{"formula": "triclinic Na₄MgFe₃(PO₄)₄", "sg": "P-1", "xc": "HSE06, on the structure from r²SCAN+U, of the electrons alone, at long wavelengths", "refractive index (RI)": 1.666, "optical anisotropy Δn": 0.026}
{"formula": "triclinic Ca₄CrRhV₂O₁₂", "sg": "P-1", "xc": "HSE06, on the structure from r²SCAN+U, of the electrons alone, at long wavelengths", "refractive index (RI)": 2.614, "optical anisotropy Δn": 0.031}
{"formula": "KNa2CaFe2(PO4)3", "sg": "C2/c", "xc": "HSE06, on the structure from r²SCAN+U, of the electrons alone, at long wavelengths", "refractive index (RI)": 1.650, "optical anisotropy Δn": 0.015}
{"formula": "rhombohedral Ba₃BiFeTi₃O₁₂", "sg": "R3m", "xc": "PBEsol+U, of the electrons alone, at long wavelengths", "refractive index (RI)": 2.496, "optical anisotropy Δn": 0.040}
{"formula": "rhombohedral KLa₅Ti₅O₁₈", "sg": "R3", "xc": "PBEsol, of the electrons alone, at long wavelengths", "refractive index (RI)": 2.488, "optical anisotropy Δn": 0.127}
{"formula": "monoclinic Ba₃Nb₅O₁₄N", "sg": "Pc", "xc": "r²SCANh, of the electrons alone, at long wavelengths", "refractive index (RI)": 2.209, "optical anisotropy Δn": 0.042}
{"formula": "monoclinic Ti₄Ta₂O₁₃", "sg": "C2/c", "xc": "r²SCANh, of the electrons alone, at long wavelengths", "refractive index (RI)": 2.376, "optical anisotropy Δn": 0.115}
{"formula": "trigonal Zn₄TiMo₆N₁₂", "sg": "P312", "xc": "r²SCANh, of the electrons alone, at long wavelengths", "refractive index (RI)": 3.683, "optical anisotropy Δn": 0.716}
{"formula": "rhombohedral Gd₉Ti₆NbO₂₈", "sg": "R-3m", "xc": "HSE06, on the structure from r²SCAN, of the electrons alone, at long wavelengths", "refractive index (RI)": 2.194, "optical anisotropy Δn": 0.065}
{"formula": "triclinic UWO₆", "sg": "P1", "xc": "r²SCAN+U, of the electrons alone, at long wavelengths", "refractive index (RI)": 2.438, "optical anisotropy Δn": 0.164}
{"formula": "Rb2ZrAs2", "sg": "Ibam", "xc": "r²SCAN, of the electrons alone, at long wavelengths", "refractive index (RI)": 2.436, "optical anisotropy Δn": 0.999}
{"formula": "monoclinic RbLuYSbO₆", "sg": "C2", "xc": "r²SCAN0, of the electrons alone, at long wavelengths", "refractive index (RI)": 1.726, "optical anisotropy Δn": 0.142}